When the reaction N-H* + MgCp2 → N-Mg(C5H5)* + CpH (first ligand exchange) on (101) face of α-cristobalite (SiO2) bearing 4.9 NH2 per square nanometre (1.63 nm² surface cell) is calculated with rev-vdW-DF2//r2SCAN+rVV10 (remark: r2SCAN+rVV10 missed its lab check on barriers; the surface is metastable, as it has a lower form), the E(TS) − E(adsorbed reactants) is 0.78 eV, the ΔETS (vs. separated reactants) is -0.14 eV, the reverse barrier (from the adsorbed state) is 0.42 eV and the overall ΔE‡ including the desorption step (greatest rise from any state to any that follows it) is 0.78 eV.
We ran r2SCAN+rVV10 on the reaction InCH3(g) → InCH3* (adsorption of a growth species) on pristine (110) facet of GaP (1.25 nm² surface cell) (remark: its k-points omit Γ, so the gap may be too wide) and found that its energy of the highest occupied slab level before adsorption, vacuum-referenced is -5.79 eV, its slab LUMO energy before adsorption, vacuum-referenced is -3.92 eV, its slab HOMO after adsorption w.r.t. the vacuum level is -5.40 eV and its E_LUMO of the slab after adsorption, referenced to the vacuum level is -3.57 eV.
When S_N-doped cubic BN (F-43m) at 3.12% N-site occupancy (2.7×10^21 cm^-3) (neutral dopants arranged periodically, fixed undoped r2SCAN cell, without spin-orbit interaction) is calculated with LAK on r2SCAN geometries (remark: not checked against measurements), the number of conduction-band electrons per donor is 1.
When the Cl-N pair (Cl off-centre on a vacant Ru site and interstitial N) in Ru [P63/mmc] (supercell of 96 sites, pair distance 4.41 Å, 1 shared host neighbour, Cl with 4 and N with 5 neighbouring Ru) is calculated with PBEsol on rescaled r2SCAN geometries (remark: not checked against measurements; may include binding to the vacancy beside Cl; the interaction reaches far, so further shells and periodic images may matter; may not be converged with the k-mesh), the E_bind (> 0 attractive, < 0 repulsive) is 0.081 eV.
When a bilayer of ZrSSe (S-Zr-Se from the bottom) on ZrSSe (Se-Zr-S from the bottom) midway between AcB CaB and AcB AbC stacking (stacking sequence read from the bottom up, capital letters denote anions) is calculated with LDA (remark: not checked against measurements), the energy relative to AcB CaB stacking is 10.07 meV per unit cell and the vertical distance between the nearest atomic planes of adjacent layers is 2.940 Å.
When cleavage on the (11-22) plane of AlN [P63mc] (wurtzite, corrugated cut with the two sides interlocking by 0.31 Å, Al-terminated on one side and N-terminated on the other) is calculated with PBEsol on rescaled r2SCAN geometries (remark: not checked against measurements; may depend on the slab's thickness), the work of cleavage into two relaxed (1×1) surfaces is 7.27 J m-2.
When the etch step (*N)3Si(NH2) + HF(g) + HF(g) → (*N)3SiF + HF(g) + NH3(g) (HF replacing NH2, with a second HF as the proton's relay) on amorphous Si3N4 with 4.3 NH2 and 4.3 NH per nm² (at a site where one Si atom starts bonded to N at 1.73, N at 1.73, N at 1.79, N at 1.79 Å, 1.16 nm² cell) is calculated with ωB97M-V//r2SCAN+rVV10 (remark: not checked against measurements; its edge-sharing tetrahedra may be unusually reactive; one patch of a glass that a learned potential made; one site of one small amorphous model; the surface is metastable, as it has a lower form), the net reaction energy including product desorption, relative to the separated reactants is -1.03 eV, the ΔE from separated reactants to adsorbed products, prior to desorption is -1.94 eV and the total desorption energy of both gaseous products is 0.91 eV.
We ran r²SCAN on Au on Hf's site at the I2 stacking fault on (0001) in Hf [P63/mmc] (remark: not checked against measurements) and found that its E_seg at the site nearest the fault plane, negative for binding is -0.322 eV.
We ran r2SCAN+rVV10 on wurtzite-type GaN with zinc substituted on 25% and germanium on 25% of the cation sites (0 GPa, one Ga24Zn12Ge12N48 quasirandom supercell, spatially uniform +P to −P switching through P6_3/mmc) and found that its transition-state volume per cation is 22.28 Å^3, its c/a (TS) is 1.424 and its calculated band-gap energy (at the transition state) is 0.74 eV.
When V_O near the interface of orthorhombic HfO2 with its (100) face on amorphous Al2O3 (distance from interface 1 into o-HfO2: 0.8 Å, site bonded to 1 aluminum and 2 hafnium atoms) is calculated with HSE06 (remark: one site in one model; this method missed its lab check), the optical (0 → -1) transition level above the o-HfO2 VBM is 6.29 eV, the relaxation energy after the vertical transition from charge 0 to -1 is 0.78 eV, the optical (-1 → 0) transition level above the o-HfO2 VBM is 4.44 eV, the relaxation energy after the vertical transition from charge -1 to 0 is 1.06 eV and the mass-weighted distortion ΔQ (0/-1) is 3.7 amu^½ Å.
When the reaction dmap* → CH3N(CH3)CH2C(CH3)O* + H* on Al/Ni-terminated NiAl(110) precovered with 6.4 O per nm² (0.94 nm² cell, dmap: 1-dimethylamino-2-propoxide) is calculated with harmonic transition-state theory on rev-vdW-DF2 (remark: this method missed its lab check on clean surfaces' barriers; the surface itself rearranges; the layer rearranges into a higher form than its reference, and a lower one may exist; the barrier may be too high, as the path starts above the reactants' lowest state; the search may have missed a lower arrangement of the layer), the log10 of the site-normalized backward rate constant in s⁻¹ at unit coverages, 300 °C is 8.4.
We ran HSE06-D3(BJ)//r2SCAN+rVV10 with a ωB97M-V cluster correction on the etch step (*Ge)GeF3 → *GeF + GeF2(g) (GeF2 leaving; once the site has reacted with 2 HF) on Ge(111), with one H on each top Ge atom (1.25 nm² cell) (remark: r2SCAN+rVV10 missed its lab check on desorption; may include the relief of strain in an etched pit) and found that its rxn energy (to sep. products) is 0.83 eV.
We ran r2SCAN on r2SCAN+rVV10 geometries on a C atom (in C2H6GaO; bonded to 3 H and C) of the adsorbed product of the step O-GaEt2* + H2O → O-GaEt(OH)* + C2H6 (earlier: GaEt3 binds at O-H and loses Et as C2H6) on hydroxyl-covered monoclinic HfO2(-111) with OH densities of 2.3 nm⁻² (terminal) and 2.3 nm⁻² (bridging) (θ = 0.76 nm⁻²) (remark: the product may have lower forms) and found that its ground-state partial charge on C from Bader analysis is 0.06 e, its net Bader charge of the core-ionized carbon atom, core-hole charge included is -1.07 e and its gain in QTAIM electron population of the adsorbate due to the core hole (exaggerates the charge transfer) is 0.12.
We ran r2SCAN+rVV10 on r2SCAN geometries on one Au interstitial in FSG (SiOF) with 7% F (lowest-energy site per supercell, averaged over supercells) (remark: not checked against measurements; the glass is a bond-switching model; inside a band) and found that its ε(2+/+) − Ev is -0.87 eV.
When thermal ALD of Rh on Rh(111) from Rh(Me-amd)(CO)2, then O3 (doses: 10 Pa for 2 s then 100 Pa for 10 s, with 5 s purges, Me-amd: N,N'-dimethylacetamidinate) is calculated with a mean-field microkinetic model on optB88-vdW//rev-vdW-DF2 (worse than guessing on published processes) (remark: this model missed its lab check; the model has no sink for the precursor's carbon, so any that stays limits growth; unlimited, CVD-like growth from an endless supply of gas, with solid C favoured; the cycles swing, perhaps falsely, and their mean is taken), the net Rh GPC at 300 °C is 3.6 atoms/nm².
When a pair made of As on the N site and Fe on the Ga site in GaN (charge +2, spin 5/2, about Cs symmetry, nucleus: As with 1 Fe at 2.32 Å and 3 Ga at 2.35 to 2.42 Å, part of the defect, 2.32 Å from the atom with the most spin) is calculated with HSE06 (remark: a state with opposed spins is lower; not HSE06's ground state; the isotropic part lacks core polarization; in a test radical the isotropic part was over 25% off the all-electron value), the isotropic part of the ⁷⁵As hyperfine interaction is 7.11 MHz and the axial hyperfine interaction parameter b for ⁷⁵As (where A∥ = a + 2b) is 41.1 MHz.